Calculated properties

Crystal; System; Functional; Remark; Result
the reaction chd* → cyclo[CH2CHCHCHCHCH]* + H* on Ru(0001) precovered with 5.9 Cl per nm²; 1.02 nm² cell, chd: 1,3-cyclohexadiene; RPBE//rev-vdW-DF2; -; "E_TS − E(separately adsorbed products) 0.52 eV; E_TS(covered) − E_TS(clean), both relative to the gas phase 1.91 eV"
the reaction H2* → 2 H* on Si-terminated tetragonal WSi2(112) precovered with 9.6 N per nm²; 1.24 nm² cell; RPBE//rev-vdW-DF2; "the surface itself rearranges; the layer has a lower arrangement that the search missed; counts from the reactant's rearranged layer; the top may be too high, as its layer is in a higher form than the reactant's; may include a further rebuilding of the surface"; E_TS − E(separately adsorbed products) 4.05 eV
decomposition of Al(CH₃)₃* to Al(CH₃)₂* + CH₃* on F-covered Al/Ir-terminated IrAl(110) at 9.8 F/nm²; supercell area of 1.02 nm²; optB88-vdW//rev-vdW-DF2; "the same calculation in rev-vdW-DF2 missed its lab check on clean surfaces' barriers; the surface itself rearranges; an adsorbed state may be short-lived; the layer rearranges into a higher form than its reference, and a lower one may exist; the layer has a lower arrangement that the search missed; the search may have missed a lower arrangement of the layer; may include a further rebuilding of the surface; an earlier saddle may be higher"; E_TS − E(separately adsorbed products) 0.99 eV
*CH₃OH → *CH₂OH + *H on Mo(110) predosed with oxygen to 10.7 atoms nm⁻²; supercell area of 1.12 nm²; optB88-vdW//rev-vdW-DF2; "the same calculation in rev-vdW-DF2 missed its lab check on clean surfaces' barriers; the layer rearranges into a lower form than its reference; the layer has a lower arrangement that the search missed"; E_TS − E(separately adsorbed products) 1.02 eV
reaction H2* + Cl* → HCl* + H* on Si-terminated PtSi(011) (axes b < a < c) precovered with 6.3 Cl per nm²; supercell area of 1.58 nm²; rev-vdW-DF2; "this method missed its lab check on clean surfaces' barriers; the surface itself rearranges"; E_TS − E(separately adsorbed products) 0.74 eV
*N₂O → *NO + *N on Ir(111) predosed with chlorine to 7.8 atoms nm⁻²; supercell area of 1.03 nm²; RPBE//rev-vdW-DF2; "the layer rearranges into a higher form than its reference, and a lower one may exist; the search may have missed a lower arrangement of the layer; an earlier saddle may be higher"; E_TS − E(separately adsorbed products) 1.15 eV
dissociation of adsorbed CH₃CH₂I into adsorbed CH₃CHI and H on the Rh(111) surface precovered with 1.9 MeCp ligands per nm²; supercell area of 1.57 nm²; rev-vdW-DF2; "this method missed its lab check on clean surfaces' barriers; an adsorbed state may be short-lived; only an estimate, as no saddle converged; further bonds break past the saddle; the top lies below the separated reactants or products"; E_TS − E(separately adsorbed products) -0.18 eV
the reaction SiH3CH3* → CH3* + SiH3* on Si-terminated NbSi2(10-12) precovered with 16.9 Nb per nm²; 1.53 nm² cell; RPBE//rev-vdW-DF2; "the surface itself rearranges; the layer rearranges into a lower form than its reference; an adsorbed state may be short-lived; the layer is metastable; only an estimate, as no saddle converged"; E_TS − E(separately adsorbed products) 0.83 eV
the reaction Si3H8* → SiH3SiH2SiH2* + H* on Si-terminated Mo3Si(110) precovered with 3.7 N(CH3)2 per nm²; 1.35 nm² cell; rev-vdW-DF2; "this method missed its lab check on clean surfaces' barriers; the layer rearranges into a higher form than its reference, and a lower one may exist; the search may have missed a lower arrangement of the layer"; "E_TS − E(separately adsorbed products) 0.55 eV; energy of the activated complex relative to the reactant in the gas phase -1.25 eV; E_TS(covered) − E_TS(clean), both relative to the gas phase 0.73 eV"